According to r²SCAN, caesium tetrafluoroargentate(III) [I4/mcm] has a calculated density of 4.24 g/cc, an energy relative to competing phases of 26 meV/atom and a cohesive energy of the solid of 3.08 eV per atom.

According to r²SCAN, TiTaAl [P63/mmc] has a calculated density of 8.56 g/cc, an energy relative to competing phases of -20 meV/atom, a cohesive energy of the solid of 5.76 eV per atom and an electronic density of states at the Fermi level N(EF) of 0.32 per eV per atom.

At the GGA-PBE level, ordered Na0.25Li0.75Cl [P-43m] shows a calculated density of 1.66 g/cc, an energy relative to competing phases of 33 meV/atom and a cohesive energy of the solid of 3.29 eV per atom.

According to r²SCAN, Tl3MoCl5 (thallium molybdenum chloride) [C2] has a calculated density of 5.39 g/cc, an energy relative to competing phases of 51 meV/atom and a cohesive energy of the solid of 3.17 eV per atom.

At the GGA-PBE level, Cs2LuCl5 (cesium lutetium chloride) [Fddd] shows a calculated density of 2.93 g/cc, an energy relative to competing phases of 48 meV/atom and a cohesive energy of the solid of 3.77 eV per atom.

At the r2SCAN+rVV10 level, CaY2Te4 (calcium yttrium telluride) [P-3m1] shows a calculated density of 4.87 g/cc, an energy relative to competing phases of 67 meV/atom and a cohesive energy of the solid of 4.68 eV per atom.

At the GGA-PBE level, Eu3BiN [Pm-3m] shows a calculated density of 8.70 g/cc, a cohesive energy of the solid of 3.71 eV per atom and an electronic density of states at the Fermi level N(EF) of 0.82 per eV per atom.

At the r²SCAN level, LaRh2Si [Cmcm] shows a calculated density of 8.22 g/cc, an energy relative to competing phases of -30 meV/atom, a cohesive energy of the solid of 5.94 eV per atom and an electronic density of states at the Fermi level N(EF) of 0.40 per eV per atom.

At the r2SCAN+rVV10 level, RbMn2Zn2As3 [R-3m] shows a calculated density of 5.15 g/cc, an energy relative to competing phases of 6 meV/atom and a cohesive energy of the solid of 3.01 eV per atom.

At the r2SCAN+rVV10 level, rubidium tetrabromopalladate(II) [P4/mmm] shows a calculated density of 3.94 g/cc, an energy relative to competing phases of -3 meV/atom and a cohesive energy of the solid of 3.05 eV per atom.

According to GGA-PBE, Na7LiCaAs (sodium lithium calcium arsenide) [P4/nmm] has a calculated density of 1.46 g/cc, an energy relative to competing phases of 39 meV/atom, a cohesive energy of the solid of 1.69 eV per atom and an electronic density of states at the Fermi level N(EF) of 0.37 per eV per atom.

According to r²SCAN, CuCr2TeS2Cl [P41] has a calculated density of 4.66 g/cc, an energy relative to competing phases of 52 meV/atom and a cohesive energy of the solid of 3.72 eV per atom.

At the r²SCAN level, SrPtSi3 (strontium platinum silicide) [I4mm] shows a calculated density of 6.59 g/cc, an energy relative to competing phases of -22 meV/atom, a cohesive energy of the solid of 4.99 eV per atom and an electronic density of states at the Fermi level N(EF) of 0.30 per eV per atom.

According to r²SCAN, H3 La2 O2 Pd1 [C2/m] has a calculated density of 6.22 g/cc, an energy relative to competing phases of -15 meV/atom and a cohesive energy of the solid of 4.95 eV per atom.

At the r²SCAN level, 3R-calcium digermanide shows a calculated density of 4.29 g/cc, an energy relative to competing phases of -56 meV/atom, a cohesive energy of the solid of 3.84 eV per atom and an electronic density of states at the Fermi level N(EF) of 0.15 per eV per atom.

According to r²SCAN, Bi2CoTcO6 [P21/c] has a calculated density of 9.01 g/cc, an energy relative to competing phases of 49 meV/atom and a cohesive energy of the solid of 4.61 eV per atom.

According to r²SCAN, Cs2TlSrBr5 [P-1] has a calculated density of 3.71 g/cc, an energy relative to competing phases of 55 meV/atom and a cohesive energy of the solid of 3.21 eV per atom.

At the r²SCAN level, YMgSn [I4/mmm] shows a calculated density of 5.02 g/cc, an energy relative to competing phases of -66 meV/atom, a cohesive energy of the solid of 3.71 eV per atom and an electronic density of states at the Fermi level N(EF) of 0.33 per eV per atom.

At the r2SCAN+rVV10 level, PbMnTeO6 [P312] shows a calculated density of 6.67 g/cc, an energy relative to competing phases of -32 meV/atom and a cohesive energy of the solid of 4.47 eV per atom. As measured, PbMnTeO6 (kuranakhite, orthorhombic) has a density of 6.66 g/cm³ (X-ray density).

At the r2SCAN+rVV10 level, Na4Ag3Cl7 [R-3m] shows a calculated density of 3.71 g/cc, an energy relative to competing phases of 4 meV/atom and a cohesive energy of the solid of 3.17 eV per atom.

According to r²SCAN, ZnPt3O4 (zinc platinum oxide) [Cmmm] (spin polarization neglected) has a calculated density of 11.74 g/cc, a cohesive energy of the solid of 4.43 eV per atom and an electronic density of states at the Fermi level N(EF) of 0.11 per eV per atom.

According to r2SCAN+rVV10, Tl3InAs2 (thallium indium arsenide) [P-1] has a calculated density of 8.42 g/cc, a cohesive energy of the solid of 2.74 eV per atom and an electronic density of states at the Fermi level N(EF) of 0.04 per eV per atom.

According to r²SCAN, V6WRe [Pm-3] has a calculated density of 10.07 g/cc, an energy relative to competing phases of 105 meV/atom, a cohesive energy of the solid of 5.51 eV per atom and an electronic density of states at the Fermi level N(EF) of 1.12 per eV per atom.

At the r2SCAN+U level, Mg2NiIrO6 (magnesium nickel iridium oxide) [R3] shows a calculated density of 6.39 g/cc and an energy relative to competing phases of 28 meV/atom.